First-principles data

At the HSE06 + transition-state theory with r²SCAN prefactors level, interstitial hydrogen in amorphous indium hafnium zinc oxide (In:Hf:Zn = 3:1:2) (independent structural model 5 with 145 atoms) (remark: a learned potential made the glass; the activation energy is too high, to judge by measurements on In-Ga-Zn oxides) shows a log10 defect diffusivity (cm²/s), 100 °C, E_F at conduction band minimum, trapping at q = -1 of -18.4, a log10 defect diffusivity (cm²/s), 200 °C, E_F at conduction band minimum, trapping at q = -1 of -14.9, a log10 defect diffusivity (cm²/s), 300 °C, E_F at conduction band minimum, trapping at q = -1 of -12.6 and a log10 defect diffusivity (cm²/s), 400 °C, E_F at conduction band minimum, trapping at q = -1 of -11.0.